First-principles data

According to r²SCAN with independent particles and HSE06's gap, Er1 Na1 O6 Ti2 (space group Pmn2_1) (gap: HSE06, wavelength: 589, thickness: 500) has a spread of the onset of absorption between polarisations of 0.04 eV, an absorption coefficient at 589 nm of 0.00 per μm, a limiting solar efficiency of a film 500 nm thick of 0.0 %, an electronic permittivity by independent particles of 4.89 and a Abbe number of 21.2.
According to r²SCAN+rVV10, Be4Te3Se (space group P-4m2) has a bulk modulus of 65 GPa.
At the HSE06 level, MgSn(BO3)2 (space group R-3) shows a lattice thermal conductivity along a at 300 K by the Boltzmann equation in HSE06 of 15.93 W/(m K), a lattice thermal conductivity along b at 300 K by the Boltzmann equation in HSE06 of 15.93 W/(m K), a lattice thermal conductivity along c at 300 K by the Boltzmann equation in HSE06 of 10.73 W/(m K), a free path beyond which half of the heat is carried at 300 K by the Boltzmann equation in HSE06 of 51.4 nm, a mean lattice thermal conductivity with one isotope of each element at 300 K by the Boltzmann equation in HSE06 of 14.84 W/(m K) and a share of the heat-carrying phonons' scattering that is by four-phonon collisions at 300 K by the Boltzmann equation in HSE06 of 3.3 %.
According to strained cells' stresses (r²SCAN), K1 Sb1 Sn1 (space group P6_3mc) has a longitudinal modulus, as AMSET was given it of 44 GPa.
According to r2SCAN, Ag1 Cs1 O1 (space group I4/mmm) has a shear modulus of 9 GPa and a Young's modulus of 25 GPa.
At the Boltzmann equation in the hybrid HSE06 level, B6P (space group R-3m) (temperature: 300) shows a mean lattice thermal conductivity at 300 K by the Boltzmann equation in HSE06 of 221.27 W/(m K), a lattice thermal conductivity in its worst direction at 300 K by the Boltzmann equation in HSE06 of 205.93 W/(m K), a ratio of the best direction's lattice thermal conductivity to the worst's at 300 K by the Boltzmann equation in HSE06 of 1.11, a mean width of the phonons, as a share of their frequency, at 300 K by the Boltzmann equation in HSE06 of 0.13 % and a share of the lattice thermal conductivity that is tunnelling between modes at 300 K by the Boltzmann equation in HSE06 of 0.12 %. As measured, it has a thermal conductivity of 0.38 W/(cm K), or 38 W/(m K) (polycrystal, 298 K, impure oligocrystalline sample).
According to r²SCAN+rVV10, the (01-18) surface of BiSn3Te4 (space group R-3m) has a surface energy of 0.33 J/m².
At the AMSET without the carriers' screening of phonons (r²SCAN's bands fitted to HSE06's, with spin-orbit coupling) level, Ba2 Cl1 In1 O3 (space group P4/nmm) (temperature: 600, bands: hse06, carriers: holes, doping: 19) shows a Seebeck coefficient with 10¹⁹ holes per cm³ at 600 K by AMSET of 391 μV/K, a peak power factor with holes at 600 K by AMSET of 1.7 μW/(cm K²), a peak power factor with holes at 600 K by AMSET along the best axis of 2.5 μW/(cm K²), a ratio of the best axis's peak power factor with holes at 600 K by AMSET to the worst axis's at that doping of 1000 and a peak figure of merit with holes at 600 K for an assumed lattice of 0.09.
According to r2SCAN, Cd1 In1 Sr1 (space group C2/m) has a phonon-limited resistivity at 300 K along the best direction in r2SCAN of 27.31 μΩ cm.
At the Boltzmann equation in the hybrid HSE06 level, Y2BeO4 (space group Pnma) shows a share of the lattice thermal conductivity that is tunnelling between modes at 300 K by the Boltzmann equation in HSE06 of 12.74 %, a ratio of the best direction's lattice thermal conductivity to the worst's at 300 K by the Boltzmann equation in HSE06 of 1.46, a lattice thermal conductivity in its worst direction at 300 K by the Boltzmann equation in HSE06 of 3.58 W/(m K), a mean width of the phonons, as a share of their frequency, in HSE06 at 300 K of 4.2 % and a mean lattice thermal conductivity at 300 K by the Boltzmann equation in HSE06 of 4.15 W/(m K).
According to HSE06, on the structure from r²SCANh, of the electrons alone, at long wavelengths, LiNb2O5 (space group P21/c) has a refractive index in HSE06 of 2.654 and a birefringence in HSE06 of 0.766.
At the r2SCAN level, dichromium carbide (space group Pnnm) shows a computed band gap of 0.00 eV.
According to r2SCAN, BaAu4Ga4 (space group I4/m) has a net moment of 0.00 μB per atom.
According to r2SCAN, La2 Na2 O12 Ti1 W2 (space group R-3) (no spin) has a volume of 12.6 Å³ per atom.
According to r2SCAN, the In1 Ir1 Sc2 (100) surface (space group Fm-3m) has a surface energy of 0.89 J/m².
At the r2SCAN level, Mg1 Pd4 (space group I4/m) shows an energy of formation of -0.39 eV per atom.
At the r²SCAN+U level, Ba2 Ni1 O6 U1 (space group Fm-3m) shows a free path beyond which half of the heat is carried at 300 K by the Boltzmann equation in r2SCAN+U of 8.8 nm and a share of the heat-carrying phonons' scattering that is by four-phonon collisions at 300 K by the Boltzmann equation in r2SCAN+U of 12.8 %.
At the r²SCAN+rVV10 level, Al3 As2 Cu1 Te2 (space group P-4m2) shows a shear modulus of 34 GPa and a Young's modulus of 87 GPa.
At the r2SCAN level, Mo1 N2 Y1 (space group P-1) shows a density of 7.44 g/cm³, an energy above competing phases of 155 meV/atom and a cohesive energy of 5.99 eV/atom.
At the r2SCAN level, VMn2Ge3 (space group Cmmm) shows a volume of 16.0 Å³ per atom.
According to r2SCAN, Co3Sn4 (space group C2/m) has a net moment of 0.00 μB per atom.
At the r2SCAN level, NaNb2O4 (space group Pbcm) (remark: the magnetic order is undecided) shows a largest atomic moment of 0.20 μB, a magnetisation of 0.06 T and a size of the spin polarisation at Fermi level of 8 %.
According to r2SCAN, the Fe7 Ni3 (40-1) surface (space group C2/m) has a surface energy of 2.35 J/m².
According to r2SCAN, Al1 C1 Mn3 (space group Pm-3m) has a density of 5.45 g/cm³, an energy above competing phases of -8 meV/atom, a cohesive energy of 4.36 eV/atom and a states at Fermi level of 0.51 per eV per atom.